When Zn2Ta3O5N3 [Cmc21] is calculated with DFT-PBEsol, the heat of formation is -1.75 eV atom⁻¹.

When KTi5TaSi10As2 [Imm2] is calculated with DFT-r2SCAN, the heat of formation is -0.56 eV atom⁻¹.

When LiTaO2 [P63/mmc] (compare: mixture) is calculated with BEEF-vdW, the energy of formation ΔEf at the BEEF-vdW level is -2.363 eV atom⁻¹, the Bayesian error estimate for the energy of formation (BEEF-vdW) is 0.240 eV atom⁻¹, the uncertainty in the energy above the competing-phase mixture is 49 meV per atom and the ensemble probability of stability against decomposition into its competing phases is 35 %.

We ran r2SCAN+rVV10 on K3TaO4 [Pnma] and found that its calculated Eg^dir is 4.92 eV.

We ran r2SCAN+rVV10 on BeB2N2 [R-3m] and found that its heat of formation is -0.67 eV atom⁻¹.

We ran r2SCAN with spin-orbit coupling on Cs2MgTe2 [P42/mcm] and found that its relative weight of the Rashba component in the r2SCAN conduction-band-edge spin texture is 0.00 % and its valley splitting energy at the top of the valence band with the r2SCAN meta-GGA is 0.000 meV.

We ran r2SCAN+rVV10 on UO2Cl2·H2O [P21/m] (no spin) and found that its mean atomic volume is 16.7 A^3/atom.

We ran DFT-r2SCAN on HfMnP [P-62m] and found that its mean atomic volume is 14.4 A^3/atom.

When Hf2MnAl3 [R-3m] is calculated with DFT-r2SCAN, the root mean square Fermi velocity is 2.15 10⁵ m/s, the unscreened plasma frequency along a is 1.89 eV, the b-axis plasma energy ħω_p is 1.89 eV and the ωp (E ∥ c) is 2.80 eV.

We ran DFT-r2SCAN on the (100) surface of HgCd3Nb4O14 [C2] and found that its surface energy γ is 1.28 J m⁻².

When Li2CaMgAl2N4 [P21] is calculated with DFT-r2SCAN, the heat of formation is -1.15 eV atom⁻¹.

We ran DFT-r2SCAN on TaPd3 (0001) [P63/mmc] and found that its surface energy γ is 1.83 J m⁻².

We ran DFT-r2SCAN on MgPdSe (210) [F-43m] (remark: perhaps lowered by a distortion) and found that its surface energy γ is 0.47 J m⁻².

We ran a learned potential, on slabs that it relaxed and DFT didn't on CsHf6Zr3N12 [P31m] and found that its Wulff-averaged surface energy from slabs optimized by a machine learning interatomic potential without DFT relaxation is 0.69 J m⁻², its relative area of the predominant {hkl} family on the equilibrium crystal shape (ECS), from MLIP-optimized slabs without DFT reoptimization is 73 %, its equilibrium morphology flatness from MLFF-optimised slabs without DFT re-optimisation is 5.03, its Wulff shape elongation (MLIP-relaxed slabs, no DFT relaxation) is 1 and its Wulff particle sphericity Ψ (surface slabs relaxed by a machine-learning force field, not DFT) is 0.59.

When PdHf7O16 [C2/c] is calculated with DFT-r2SCAN, the shear modulus of elasticity is 80 GPa and the Young's modulus of elasticity is 210 GPa.

When NbXeF7 [P21/c] is calculated with DFT-HSE06, the calculated bandgap is 5.24 eV.

When RuOsTe4 [P2/m] is calculated with r2SCAN+rVV10, the magnetic moment is 0.00 μB/atom.

When Ba2Ga6Sn9Sb2 (331) [F-43m] is calculated with r2SCAN+rVV10 (remark: may be polar), the surface energy γ is 0.76 J m⁻².

When Bi3GaO6 [Cmc21] is calculated with DFT-r2SCAN, the density ρ is 8.56 g cm⁻³, the energy relative to competing phases is 58 meV per atom and the atomization energy per atom is 4.11 eV atom⁻¹.

We ran DFT-PBEsol on VMo [Pm-3m] and found that its shear modulus of elasticity is 75 GPa and its Young's modulus of elasticity is 204 GPa.

We ran DFT-r2SCAN on Mn2Sb (dimanganese antimonide) [F-43m] and found that its density ρ is 6.59 g cm⁻³, its energy relative to competing phases is 31 meV per atom, its atomization energy per atom is 3.13 eV atom⁻¹ and its N(EF) is 0.64 per eV per atom. Experimentally, Mn2Sb (P4/nmm) has a density of 7 g/cm³.

We ran r2SCAN+rVV10 on Al2GeTe (211) [I-42d] and found that its surface energy γ is 0.85 J m⁻².

When Al2Te2Se [Cc] is calculated with r2SCAN+rVV10, the density ρ is 4.12 g cm⁻³, the energy relative to competing phases is 13 meV per atom and the atomization energy per atom is 3.71 eV atom⁻¹.

When Zr3Ru3SiP2 [P-62m] is calculated with DFT-r2SCAN, the mean atomic volume is 15.4 A^3/atom.

When HgCdGeS4 [I-4] is calculated with HSE06+D3, the calculated Eg^dir is 2.47 eV, the calculated energy gap including spin-orbit interaction is 2.44 eV, the density ρ is 5.39 g cm⁻³ and the energy relative to competing phases is 2 meV per atom.

We ran DFT-HSE06 on Ba2ZnWO6 [Fm-3m] and found that its magnetic moment is 0.00 μB/atom.

We ran r2SCAN+rVV10 on Cd29In2Se24S8 [P-42m] and found that its mean atomic volume is 27.8 A^3/atom.

When Ni9Zn2Ga6Al [P6/mmm] is calculated with DFT-r2SCAN, the calculated bandgap is 0.00 eV.

When a neutral Rh-site vacancy in Ca3Mg8Rh4 [Fm-3m] (Rh-rich) is calculated with DFT-r2SCAN, the formation enthalpy is 0.53 eV.

We ran DFT-r2SCAN on LuTi2Ni4Pd5 [P4/mmm] and found that its mean atomic volume is 13.9 A^3/atom.

We ran r2SCAN+rVV10 on K3Sc4Te8 [R-3m] and found that its shear modulus of elasticity is 17 GPa and its Young's modulus of elasticity is 42 GPa.

We ran DFT-r2SCAN on Sr3PdO4 [Pmm2] and found that its bulk modulus is 100 GPa.